Simulation summary

| Compound | Symmetry | Case | Functional | Remark | Theoretical smallest direct gap [eV] |
|---|---|---|---|---|---|
| MgCN2 | - | (11-20) thin film, about 8 Å thick, with Cd for the outermost Mg | DFT-r2SCAN | - | 3.186 |
| (010) Al5PAsSb3 surface | #44 | 6.3 Å film | DFT-HSE06 | - | 0.860 |
| (110) GaNbO4 surface | #109 | 7.0 Å film | r2SCAN+rVV10 | - | 3.430 |
| (11-20) In4N3As surface | #156 | 5.5 Å film | HISS | - | 1.365 |
| (11-20) CdHg4Se2Te3 surface | #160 | 9.0 Å film | HSE12s | doubtful: the cells may differ in a second way, such as a distortion that only some of them made, so their differences needn't come from the stated change | 1.449 |
| BaAgInP2 | #12 | - | DFT-HSE06 | - | 0.798 |
| (100) ordered InCl0.6I0.4 surface | #12 | 19.0 Å film | SCAN+rVV10 | - | 1.965 |
| (110) Pb2Ti3O8 surface | #12 | 16.0 Å film | HISS | - | 4.246 |